Computed values

We ran r2SCAN+rVV10 on SiH3(NMe2) adsorbed on fluorinated bixbyite Y2O3(111), with 9.3 F per nm² (coverage 0.52 per nm², intact) (remark: one of several forms of this termination) and found that its d_min(N_ads-Y_surf) is 2.47 Å, its d_min(H_ads-Y_surf) is 2.29 Å, its d_min(Si_ads-O_surf) is 1.72 Å, its maximum adsorption-induced Si–N bond length change is 0.184 Å, its maximum adsorption-induced Si–H bond length change is 0.114 Å and its maximum adsorption-induced C–N bond length change is 0.012 Å.